Calculated properties

r²SCAN+rVV10 run on Pd3Pb2Te2 [Pmmn] finished: energy cost of exfoliation per unit area (ΔE_exf) = 36.4 meV Å⁻²
r²SCAN+D4 run on ThNI (thorium nitride iodide) [P4/nmm] finished: energy cost of exfoliation per unit area (ΔE_exf) = 13.2 meV Å⁻²
r²SCAN+D4 run on GaSe (gallium(II) selenide) [P-3m1] finished: energy cost of exfoliation per unit area (ΔE_exf) = 14.1 meV Å⁻²
r²SCAN+D4 run on BiBr2Cl [C2/m] finished: energy cost of exfoliation per unit area (ΔE_exf) = 8.0 meV Å⁻²
optB86b-vdW run on TeI (tellurium monoiodide) [R-3m] finished: energy cost of exfoliation per unit area (ΔE_exf) = 19.7 meV Å⁻²
r²SCAN+D4 run on Y3Cl7 [P3m1] finished: energy cost of exfoliation per unit area (ΔE_exf) = 7.4 meV Å⁻²
r²SCAN+rVV10 run on SbSeI (antimony selenoiodide) [C2/m] finished: energy cost of exfoliation per unit area (ΔE_exf) = 14.5 meV Å⁻²
r²SCAN+rVV10 run on ZrNI (zirconium nitride iodide) [P21/c] finished: energy cost of exfoliation per unit area (ΔE_exf) = 14.1 meV Å⁻²
r²SCAN+rVV10 run on Sn3O4 (tritin tetroxide) [C2/m] finished: energy cost of exfoliation per unit area (ΔE_exf) = 24.5 meV Å⁻²
r²SCAN+rVV10 run on AlBr6Y [R3] finished: energy cost of exfoliation per unit area (ΔE_exf) = 11.2 meV Å⁻²
r²SCAN+rVV10 run on NbS2ICl [P-1] finished: energy cost of exfoliation per unit area (ΔE_exf) = 14.8 meV Å⁻²
r²SCAN+rVV10 run on Ta3Te2 [I4/mmm] finished: energy cost of exfoliation per unit area (ΔE_exf) = 29.8 meV Å⁻²
r²SCAN+rVV10 run on TiP2S7 [C2] finished: energy cost of exfoliation per unit area (ΔE_exf) = 10.8 meV Å⁻²
r²SCAN+rVV10 run on CClY [C2/m] finished: energy cost of exfoliation per unit area (ΔE_exf) = 13.5 meV Å⁻²
r²SCAN+rVV10 run on Ca2N [P-3m1] finished: energy cost of exfoliation per unit area (ΔE_exf) = 76.2 meV Å⁻², exfoliation energy per unit area without the van der Waals term = 68.8 meV Å⁻²
r²SCAN+rVV10 run on InGa2Se2S [P1] finished: energy cost of exfoliation per unit area (ΔE_exf) = 14.9 meV Å⁻²
r²SCAN+rVV10 run on ErOCl [R-3m] finished: energy cost of exfoliation per unit area (ΔE_exf) = 13.7 meV Å⁻²
r²SCAN+rVV10 run on PbGe5Te6 [P3m1] finished: energy cost of exfoliation per unit area (ΔE_exf) = 50.7 meV Å⁻²
r²SCAN+rVV10 run on YSiBr [P-3m1] finished: energy cost of exfoliation per unit area (ΔE_exf) = 13.8 meV Å⁻²
r²SCAN+D4 run on alpha-titanium nitride iodide [Pmmn] finished: energy cost of exfoliation per unit area (ΔE_exf) = 12.8 meV Å⁻²
rev-vdW-DF2 run on orthorhombic tin(II) sulfide [Pnma] finished: energy cost of exfoliation per unit area (ΔE_exf) = 31.0 meV Å⁻²
r²SCAN+D4 run on CI2Lu2 [R-3m] finished: energy cost of exfoliation per unit area (ΔE_exf) = 12.5 meV Å⁻²
r²SCAN+D4 run on ClHgI [Pmmn] finished: energy cost of exfoliation per unit area (ΔE_exf) = 11.9 meV Å⁻²